[MACE-MPA-0 (machine-learned potential)] LaNi4Ge2 (space group I4/mcm): atomic volume = 15 A^3/atom
[PET-OMAD-S (machine-learned potential)] Sr2Pd4GeBi3 (space group #115), point defect Pd_Bi× (5-fold site), 30-atom cell, from the pure elements: formation energy = 1.4 eV
[r2SCAN+SOC] NbWPd2Si2 (space group #11) (remark: doubtful: it includes the strain energy of another functional's geometry): formation energy from the elements = -0.5 eV atom⁻¹
[HSE06 hybrid DFT] BaSrCu2O3 (space group #2): average distance from Sr to its 3 nearest neighbors = 2.422 Å